| compound | space group | system | functional | atomic volume [Å³/atom] |
|---|---|---|---|---|
| Ag$_{2}$CdSiSe$_{3}$Te | #8 | - | optB88-vdW | 28.1 |
| HfSnS$_{4}$ | #156 | (0001) in-plane biaxial strain of +0.75% | vdW-DF-C09 | 22.5 |
| Zr2PdAu | P4/mmm | - | GAM | 19.6 |
| Sn2Si3 | Imm2 | at 4.5 GPa | PBEsol | 23.8 |